PET-OMAD-S (machine-learned potential) run on PbSnSi₂S₆ (#146) (remark: doubtful: the cell and its end members may not have kept one structure) finished: ΔE_mix vs. R3c PbSiS₃ and R3c SnSiS₃ = 0.035 meV atom⁻¹